Calculated properties

YZrN2 [P4/mmm], titanium at the yttrium position (Ti_Y), 1 in 8 by HSE06 → substitution energy 0.39 eV